We ran r²SCAN on intermetallic MnPt₆Ga (#123) and found that its Mn magnetic moment is 4.09 μ_B.